DFT results

Calculations on an O atom (bonded to 1 Ga and 2 Zn at 1.85 to 1.93 Å) in melt-quenched amorphous InGaZnO4 (quench rate 3 K/ps) (pristine, quenched model 2) with HSE06 on r2SCAN geometries (remark: such values missed their lab check; a learned potential made the glass) yield a quadrupole coupling C_Q of ¹⁷O of 4.13 MHz.